When substitutional Co on the Ni site (Co_{Ni}) in V6IrNi (Pm-3) (substitution level 1/4) is calculated with PET-OMat-S (machine-learned potential), the substitution energy E_sub is -0.07 eV.
When substitutional Bi on the Sn site (Bi_{Sn}) in stannite-type copper cadmium tin selenide (substitution level 1/4) is calculated with r²SCAN+D3(BJ)-ATM, the substitution energy E_sub is 1.07 eV.
We ran PBEsol on substitutional As on the S site (As_{S}) (site 4 of 7) in In8SeS7 (Pm) (substitution level 1/14) (remark: doubtful: it relaxed to a cell whose proportions differ from the given one's by over 8%) and found that its substitution energy E_sub is 1.60 eV.
When substitutional Hf on the Zr site (Hf_{Zr}) in ZrRh3Zn2 (P-3m1) (substitution level 1/6) is calculated with r²SCAN, the substitution energy E_sub is -0.22 eV.
We ran PBEsol+D3 on substitutional As on the Te site (As_{Te}) in Cd3HgSe2Te2 (Cmm2) (substitution level 1/8) (remark: doubtful: it includes the strain energy of another functional's geometry) and found that its substitution energy E_sub is 1.13 eV.
When substitutional Cd on the Zn site (Cd_{Zn}) in ScHf2Rh4Zn (R-3m) (substitution level 1/4) is calculated with PBEsol, the substitution energy E_sub is 0.46 eV.
When substitutional Sc on the Al site (Sc_{Al}) (site 2 of 3) in FeAl6 (Cmcm) (substitution level 1/24) is calculated with r²SCAN, the substitution energy E_sub is -0.50 eV.
We ran PET-MAD-S 1.6 (machine-learned potential) on N substituting for S in LaAuS2 (Pnnm) (1 in 16) and found that its substitution energy E_sub is 2.40 eV.
When substitutional Sn on the Fe site (Sn_{Fe}) (12-fold site) in ε-Fe5Al8 (substitution level 1/10) is calculated with HSE06 (remark: doubtful: it includes the strain energy of another functional's geometry), the substitution energy E_sub is 2.01 eV.
When substitutional P on the N site (P_{N}) in Sr4In2N (I4_1/amd) (substitution level 1/4) is calculated with r²SCAN+D3(BJ)-ATM (remark: doubtful: it includes the strain energy of another functional's geometry), the substitution energy E_sub is 0.36 eV.
We ran BLYP on substitutional Si on the P site (Si_{P}) (next to 1 La, 2 Sc and 3 Y) in LaY2ScP4 (P2/m) (substitution level 1/16) (remark: doubtful: it includes the strain energy of another functional's geometry) and found that its substitution energy E_sub is 2.49 eV.
We ran PET-OMAD-S (machine-learned potential) on substitutional Tl on the In site (Tl_{In}) in Ti5In2Bi (I4/mmm) (substitution level 1/8) and found that its substitution energy E_sub is 0.51 eV.